| compound | symmetry | case | functional | result |
|---|---|---|---|---|
| KCrTe2 | R3m | - | HSE06 hybrid DFT | calculated minimum direct energy gap 1.44 eV |
| Sm3SnN | Pm-3m | - | r2SCAN meta-GGA | average volume per atom 23.8 Å³ per atom |
| Ra2TiTcO6 | Amm2 | - | r²SCAN+U | maximum local moment m_max 1.54 μB; spontaneous magnetization 0.00 T; energy gain of the FM state over the most stable alternative spin configuration -310 meV per magnetic atom |
| O3-LiVO2 | - | - | r²SCAN+rVV10 | ΔE_f -2.59 eV per atom |
| V2RuOs | Fm-3m | non-spin-polarized | r2SCAN meta-GGA | average volume per atom 13.4 Å³ per atom |
| Li5AlS4 | P2_1/m | - | r²SCANh | total magnetic moment per atom 0.00 μ_B/atom |
| RbBrCl2 | P6222 | - | r2SCAN meta-GGA | average volume per atom 61.5 Å³ per atom |
| Cs3Co3FeO8 | P-4 | transition: Curie | r²SCAN+U fit to orders, Monte Carlo | T_C from J_ij fitted to energies of spin configurations 976 K |